First-principles data

DFT-r2SCAN gives trigonal Pb3Zr2TiO9 in P3m1, No. 156 a magnetic moment of 0.0 μB/atom. r2SCAN+U predicts that CuGeO3 in P21/c has a magnetic moment of 0.0 μB/atom. DFT-r2SCAN predicts that ZnRh2O4 in Fd-3m has a magnetic moment of 0.0 μB/atom. DFT-r2SCAN gives orthorhombic HfMnAl in Amm2, No. 38 a magnetic moment of 0.3 μB/atom. DFT-PBEsol predicts that Cr3P in I-4 has a magnetic moment of 0.0 μB/atom. DFT-r2SCAN predicts that tetragonal Ba2CuIrO6 in I4/m, No. 87 has a magnetic moment of 0.0 μB/atom. DFT-r2SCAN gives tetragonal Cu2AlBO4 in I-4, No. 82 a magnetic moment of 0.0 μB/atom. rev-vdW-DF2 predicts that hexagonal PF5 in P63/mmc, No. 194 has a magnetic moment of 0.0 μB/atom.